cesium rubidium copper oxide (CsRb2CuO2) (space group I4/mmm) / r2SCAN+rVV10 / average Bader volume of Cs 38.7 Å^3 / average Bader volume of Rb 25.1 Å^3 / average Bader volume of Cu 22.2 Å^3 / average Bader volume of O 18.6 Å^3
Sc6MoSb2 (space group P-62m) / r2SCAN / average Bader volume of Sc 13.6 Å^3 / average Bader volume of Mo 44.3 Å^3 / average Bader volume of Sb 39.6 Å^3
Zr2RhSi (space group Amm2) / r2SCAN / average Bader volume of Zr 14.6 Å^3 / average Bader volume of Rh 23.0 Å^3 / average Bader volume of Si 21.0 Å^3
yttrium palladium phosphide (YPd2P2) (space group I4/mmm) / r2SCAN / average Bader volume of Y 14.9 Å^3 / average Bader volume of Pd 16.8 Å^3 / average Bader volume of P 16.9 Å^3
CeZnPN (space group R-3m) / r2SCAN / average Bader volume of Ce 17.6 Å^3 / average Bader volume of Zn 13.3 Å^3 / average Bader volume of P 23.6 Å^3 / average Bader volume of N 14.4 Å^3
intermetallic LaAu2Ga3 (space group C2/m) / r2SCAN / average Bader volume of La 22.8 Å^3 / average Bader volume of Au 25.2 Å^3 / average Bader volume of Ga 17.1 Å^3
AcCdIO6 (space group P312) / r2SCAN / average Bader volume of Cd 14.9 Å^3 / average Bader volume of Ac 23.4 Å^3 / average Bader volume of I 8.4 Å^3 / average Bader volume of O 15.2 Å^3
magnesium aluminum nitride (Mg3Al2N4) (space group C2/c) / r2SCAN / average Bader volume of Mg 5.0 Å^3 / average Bader volume of Al 3.7 Å^3 / average Bader volume of N 18.6 Å^3
(P3N5H5Cl4)(P2O2NCl4) (space group P-1) / r2SCAN+rVV10 / average Bader volume of P 4.3 Å^3 / average Bader volume of O 18.3 Å^3 / average Bader volume of N 18.5 Å^3 / average Bader volume of H 2.7 Å^3 / average Bader volume of Cl 31.5 Å^3
C6H18I6N2Pb (space group P2_1/c) / r2SCAN+rVV10 / average Bader volume of N 13.2 Å^3 / average Bader volume of H 5.6 Å^3 / average Bader volume of Pb 26.6 Å^3 / average Bader volume of C 8.8 Å^3 / average Bader volume of I 51.5 Å^3
Na3HgF6 (space group R3) / r2SCAN / average Bader volume of Na 8.2 Å^3 / average Bader volume of Hg 16.4 Å^3 / average Bader volume of F 16.8 Å^3
intermetallic FeNiIr2 (space group I4/mmm) / r2SCAN / average Bader volume of Fe 9.2 Å^3 / average Bader volume of Ni 9.8 Å^3 / average Bader volume of Ir 16.2 Å^3
yttrium indium phosphide (Y3InP) (space group Pnma) / r2SCAN+rVV10 / average Bader volume of Y 19.4 Å^3 / average Bader volume of In 45.2 Å^3 / average Bader volume of P 30.7 Å^3
strontium aluminum germanide (SrAl2Ge2) (space group P-3m1) / r2SCAN / average Bader volume of Sr 19.7 Å^3 / average Bader volume of Al 9.6 Å^3 / average Bader volume of Ge 38.3 Å^3
MnZrNbO6 (space group P42nm) / r2SCAN+U / average Bader volume of Mn 7.8 Å^3 / average Bader volume of Zr 10.1 Å^3 / average Bader volume of Nb 9.0 Å^3 / average Bader volume of O 13.2 Å^3
Sr2La6Cu3TiO16 (space group Cmmm) / r2SCAN+U / average Bader volume of Sr 16.6 Å^3 / average Bader volume of La 18.0 Å^3 / average Bader volume of Cu 8.3 Å^3 / average Bader volume of Ti 6.5 Å^3 / average Bader volume of O 13.0 Å^3
barium yttrium plutonium oxide (Ba2YPuO6) (space group I4/m) / r2SCAN+U / average Bader volume of Ba 23.8 Å^3 / average Bader volume of Y 12.1 Å^3 / average Bader volume of Pu 14.3 Å^3 / average Bader volume of O 14.8 Å^3
Sr2Mg6Al (space group C2/m) / r2SCAN / average Bader volume of Sr 23.3 Å^3 / average Bader volume of Mg 24.8 Å^3 / average Bader volume of Al 54.3 Å^3
intermetallic Ce2In (space group P6_3/mmc) / r2SCAN / average Bader volume of Ce 26.8 Å^3 / average Bader volume of In 37.5 Å^3
intermetallic Ca2PaIr2 (space group C2/c) / r2SCAN / average Bader volume of Ca 15.2 Å^3 / average Bader volume of Pa 26.5 Å^3 / average Bader volume of Ir 34.1 Å^3
SrAs2P (space group C2/m) / r2SCAN / average Bader volume of Sr 19.6 Å^3 / average Bader volume of As 28.1 Å^3 / average Bader volume of P 22.1 Å^3
PbMgIn2I6 (space group R3) / r2SCAN+rVV10 / average Bader volume of Pb 26.4 Å^3 / average Bader volume of Mg 6.6 Å^3 / average Bader volume of In 34.9 Å^3 / average Bader volume of I 50.6 Å^3
CrB-type TiB / r2SCAN / average Bader volume of Ti 9.7 Å^3 / average Bader volume of B 11.4 Å^3
calcium platinum boride (CaPt6B4) (space group P-3m1) / r2SCAN / average Bader volume of Ca 15.3 Å^3 / average Bader volume of Pt 21.4 Å^3 / average Bader volume of B 6.6 Å^3